Computed values

Nb2V2CN3 (space group Imm2) by r²SCAN -> electronic DOS in a window of about ±0.2 eV centered on the Fermi energy 0.496 states/eV per atom
LiCaPb (space group P-6m2) by r²SCAN -> electronic DOS in a window of about ±0.2 eV centered on the Fermi energy 0.368 states/eV per atom
Co2Ag3Ru (space group P2/m) by GGA-PBE -> electronic DOS in a window of about ±0.2 eV centered on the Fermi energy 1.024 states/eV per atom, spin polarization near the Fermi level -54.96 %, maximum atom-resolved spin moment 1.672 μ_B
InB3N4 (space group P3m1) by GGA-PBE -> electronic DOS in a window of about ±0.2 eV centered on the Fermi energy 0.137 states/eV per atom, Voigt–Reuss–Hill shear modulus 140.2 GPa, Hill-averaged Young's modulus 353.4 GPa, C11 399.0 GPa, C12 100.7 GPa, C13 175.7 GPa
Ti2V2Si3Pd (space group Pm), [001] axis strained uniaxially by +1% by AM05 -> electronic DOS in a window of about ±0.2 eV centered on the Fermi energy 0.731 states/eV per atom
Cs2TlVF6 (space group Fm-3m) by GGA-PBEsol (remark: doubtful: the average over energy may be far from the value at the Fermi level itself, and can even change the other way) -> electronic DOS in a window of about ±0.2 eV centered on the Fermi energy 0.764 states/eV per atom
WPI, sheet by WC -> electronic DOS in a window of about ±0.2 eV centered on the Fermi energy 0.582 states/eV per atom
Mn3Fe3GaGe (space group P4mm), under biaxial strain of +1.5% in the (001) plane by GGA-PBEsol -> electronic DOS in a window of about ±0.2 eV centered on the Fermi energy 0.761 states/eV per atom, spin polarization near the Fermi level 26.69 %, maximum atom-resolved spin moment 2.121 μ_B